Compound  Case  Theory  Remark  Distance from the attacked Si to the leaving O [Å]  Distance from the attacked Si to the molecule's attacking H [Å]  Distance from the molecule's attacking H to the transferred H [Å]  Distance from the leaving O to the transferred H [Å]
low-density amorphous SiO2 network  reaction Si-O + H2 → Si-H + H-O of one molecule with one Si-O bond, at one 1.61 Å bond picked as typical, with the attacked Si bonded to 4 O, and the leaving O to 2 Si at an angle of 146° to the bond, with the molecule beside it, before it reacts  r2SCAN+rVV10  the glass is a bond-switching model  1.61  3.37  0.75  3.30